GGA-PBE predicts that scandium indium yttrium nitride (Sc2In3YN6) (Cm, No. 8) has a density of 6.543 g/cm³, a mean distance to the nearest neighbour of 2.302 Å, a lattice constant a of 17.03 Å, a lattice constant b of 3.330 Å, a lattice constant c of 5.764 Å and a β of the conventional cell of 109.4 °.

PBE+D3(BJ) gives Mo3VS4Se4 (P3m1, No. 156) a lattice constant a of 3.212 Å, a lattice constant c of 24.63 Å, a density of 5.908 g/cm³, a mean distance to the nearest neighbour of 2.429 Å, a shortest distance from Mo to its first shell of neighbours of 2.402 Å and a longest distance from Mo to its first shell of neighbours of 2.524 Å.

GGA-PBEsol predicts that CdIn2HfO6 (P-6m2) has a volume of 14 Å³/atom.

LDA predicts that a sheet of NbSe2 (+1% biaxial strain in its plane) has a density of states within about 0.2 eV of the Fermi level of 0.902 states/eV per atom, an energy relative to the unstrained cell of 2.515 meV/atom and a mean in-plane stress, positive in tension of 1.236 N/m.

vdW-DF predicts that SnGe7Si2 (R3m) (+0.75% biaxial strain in the (0001) plane) has a theoretical band gap of 0.0 eV.

Stillinger-Weber (force field) gives CdZn5S3Se3 (P3m1, No. 156) an elastic constant C44 of 33.90 GPa.

GGA-PBEsol predicts that ordered In0.25Ga0.75P (R3m, No. 160) (+1.5% biaxial strain in the (0001) plane) has a mean electron mass of 0.13 m_e.

rSCAN gives TlAlF4 (P4/mmm) (remark: doubtful: it includes the strain energy of another functional's geometry) an energy of formation of -3.2 eV/atom.